Simulation summary

La2Ag2Al3 (C2/m, no. 12), Zn_Al defect (5-fold site), 1 in 12
functional: MACE-MPA-0 (machine-learned potential)
substitutional energy: 0.14 eV